DFT results

- bare Mo(110) surface, surface Mo atom (bonded to H and 10 Mo; level with the adsorbate-free surface's top heavy atom; one of 2 alike) beside the adsorbed product of the step Me* → CH2* + H* (earlier: Me is adsorbed alone), areal coverage of 0.89 per square nanometer: r²SCAN+rVV10 (remark: the product may have lower forms) Mo–H bond length 1.92 angstrom, length of the shortest molybdenum–molybdenum bond 2.65 angstrom, maximum bond distance r_max(Mo–Mo) 3.15 angstrom